{"formula": "interfacial diffusion of C at the Cu(111)/TaN(0001) coincidence interface with N-terminated WC-type TaN", "case": "near-coincidence 4:3 cell, rotated through 30°, TaN layer under -0.6% and -0.6% in-plane strain", "xc": "RPBE", "remark": "the same calculation in r2SCAN missed its lab check; an idealized interface", "energy of the substitutional C above the most stable state of C there [eV]": 0.00, "energy of the interstitial C above the most stable state of C there [eV]": 0.23}